We ran DFT-r2SCAN on the (100) surface of YRhO3 in Pnma (ending in 2 O over Y) and found that its surface energy is 1.84 J/m2.
When a (110)-oriented NbCuF₆ surface in Fm3̄m, no. 225 (outermost layer 2 F, subsurface CuNbF₂) is calculated with DFT-r2SCAN, the surface energy is 0.21 J/m2.